Simulation summary

According to r²SCAN, TaCr₄Al (space group F4̄3m, #216) has an unscreened Drude plasma energy of 3.89 eV, a lowest plasmon energy of 20.68 eV, a plasmonic quality factor −ε1/ε2 at 633 nm of 0.21, a solar absorptance of an opaque sample of 35 %, a luminous transmittance of a 10 nm thick film of 12 % and an average interband contribution to Im(ε) in the 800–2500 nm range of 51.

According to r²SCAN, the 119Sn Mössbauer effect in BiMn₂SnO₆ (space group P1, #1) has a δ(Sn) relative to CaSnO₃ or SnO₂ of 0.29 mm/s, a ΔEQ(Sn) of -0.49 mm/s, an EFG Vzz (Sn) of 5.59 ×10²¹ V/m² and a ηQ(Sn) of 0.59.